[DFT (PBEsol)] Co2 Ni1 Pt1 (Amm2), -4.5% isotropic strain within the (100) plane (remark: doubtful: the average over energy may be far from the value at the Fermi level itself, and can even change the other way): density of states within about 0.2 eV of the Fermi level = 0.974 states/eV per atom, spin polarisation near the Fermi level = -67.28 %